Computed values

[DFT (PBE)] MgZn5O6 (#8): average volume per atom = 12.4 Å3/atom
[DFT (r2SCAN)] KNiP3O9 (#146): maximum site-projected spin moment = 1.750 Bohr magnetons
[DFT (PBE)] MnFe2Ni3 (C2/m), -1.5% biaxial strain in the (100) plane: DOS near E_F (about ±0.4 eV) = 1.034 states/eV per atom, spin polarisation of the electronic states near the Fermi level = 7.21 %, maximum site-projected spin moment = 2.644 Bohr magnetons
[r2SCAN+rVV10] AsGaSe2Te (#160): DOS near E_F (about ±0.2 eV) = 0.107 states/eV per atom
[DFT (PBE)] GeWO5 (#107): CBM effective mass = 1.14 m_0
[DFT (PBE)] GaNbO4 (Cmmm) (remark: without LO-TO splitting): highest optical phonon frequency at Γ = 772 1/cm
[SevenNet-l3i5 (machine-learned potential)] Sr3Hf2ZrO9 (#123), +1.5% biaxial strain in the (001) plane: E_strain = 7.216 meV atom⁻¹, average of the two in-plane principal stresses (tension taken as positive) = 5.193 GPa
[DFT (PBEsol)] Sr2HfTiO6 (#225): average volume per atom = 12.8 Å3/atom
[HSE06@PBE] Al5P4Bi (I-4): computed E_g (direct) = 2.099 eV
[r2SCAN+rVV10] Cu2NF (#115), at 10 GPa: average volume per atom = 10.6 Å3/atom
[DFT (PBE)] PtNiGeSi (#6): average volume per atom = 14.6 Å3/atom
[DFT (PBEsol)] PbSn4S5 (I4/mmm): crystal density = 5.817 g/cm3, ⟨d_NN⟩ = 2.841 Å, unit cell dimension a = 4.081 Å, lattice constant c = 28.87 Å, S-site bond length averaged over the 6 nearest neighbours = 2.886 Å; vs observed: PbSn4S5 (montesite): density 5.66 g/cm³ (natural, massive; species status uncertain)
[revPBE] Cd4MnSe5 (R3m), at 1 GPa: average volume per atom = 29.4 Å3/atom
[DFT (PBE)] GeSSe, two-dimensional structure, -1.2% uniaxial strain in its plane, at right angles to a shortest lattice vector (remark: doubtful): work function = 5.57 eV
[MACE-MPA-0 (machine-learned potential)] Pt3RuGe2Si2 (#6): G_VRH = 65.77 GPa, modulus of elasticity (Hill average) = 175.7 GPa
[SevenNet-l3i5 (machine-learned potential)] barium indium niobate (#123), -1% biaxial strain in the (001) plane: average volume per atom = 14.9 Å3/atom
[PET-OMAD-S (machine-learned potential)] TaNbN2 (Imm2): average volume per atom = 10.7 Å3/atom
[DFT (r2SCAN)] La2ScAlO6 (P4/mmm), at 5 GPa: lowest zone-center optical phonon frequency (negative if imaginary) = -95.75 1/cm
[DFT (PBEsol)] NbWS2Se2, two-dimensional structure, +0.5% uniaxial strain along a shortest lattice vector: DOS near E_F (about ±0.2 eV) = 0.520 states/eV per atom, E_strain = 0.243 meV atom⁻¹, 2D uniaxial stress σ (positive in tension) = 0.557 N/m
[DFT (PBE)] Ti3NbFe2B (#227): average volume per atom = 13.9 Å3/atom
[DFT (r2SCAN)] Li2GeWO6 (#83) (remark: doubtful: it includes the strain energy of another functional's geometry): ΔE_f = -2.07 eV per atom
[SevenNet-l3i5 (machine-learned potential)] Cr2PI (#31), +2% uniaxial strain along [001]: average volume per atom = 19.0 Å3/atom
[SevenNet-0 (machine-learned potential)] Cd2HfZrO6 (Fm-3m): ΔE_f = -2.18 eV per atom
[DFT (r2SCAN)] MgO (F-43m): ΔE_f = -2.89 eV per atom; vs observed: MgO (rock salt, Fm-3m): formation enthalpy -143.9 kcal/mol